First-principles data

Q: What does HSE06 give for a neutral carbon-on-silicon antisite defect (site 1 of 7) in C<sub>2</sub>Ge<sub>3</sub>Si<sub>7</sub> in P3m1 (48-atom cell)?
A: The density of states within about 0.4 eV of the Fermi level is 0.052 states/eV per atom.

Q: What does BEEF-vdW give for Ba2Pb2TaNb3O12 in I4mm?
A: The density of states within about 0.4 eV of the Fermi level is 0.315 states/eV per atom.

Task: estimate the r²SCAN+SOC result for Ga<sub>3</sub>La<sub>2</sub>Pt<sub>4</sub>Zn in P-4m2.
Answer: density of states within about 0.4 eV of the Fermi level 0.608 states/eV per atom

Q: What does optPBE-vdW give for an iron atom occupying a cobalt lattice site in AgCoCu<sub>6</sub> in P4/mmm (1 in 4)?
A: The density of states within about 0.4 eV of the Fermi level is 0.653 states/eV per atom, the spin polarisation near the Fermi level is -54.35 %, the net spin moment of the cell is 5.512 μB and the largest spin moment on one atom is 2.577 μB.